Simulation summary

Within HSE06 hybrid DFT, a S(N)-Zr(Al) pair in wurtzite aluminium nitride (charge -1, spin 1/2, about C1 symmetry, nucleus: S with 3 Al at 2.18 to 2.19 Å and 1 Zr at 2.42 Å, part of the defect, 2.42 Å from the atom with the most spin) (remark: the ground state is unsure; the isotropic part lacks core polarization) is found to have a principal ³³S hyperfine value (smallest in size) of -10.2 MHz, a principal ³³S hyperfine value (middle in size) of -10.5 MHz and a principal ³³S hyperfine value (largest in size) of -11.4 MHz.

Within HSE06 hybrid DFT, a Hf(Si)-S(O) pair in low quartz (silicon dioxide) (charge -1, spin 1/2, about C1 symmetry, nucleus: S with 1 Si at 2.06 Å and 1 Hf at 2.42 Å, part of the defect, 2.42 Å from the atom with the most spin) (remark: this charge is never the stable one; the isotropic part lacks core polarization) is found to have a principal ³³S hyperfine value (smallest in size) of -1.72 MHz, a principal ³³S hyperfine value (middle in size) of -2.13 MHz and a principal ³³S hyperfine value (largest in size) of 37.4 MHz.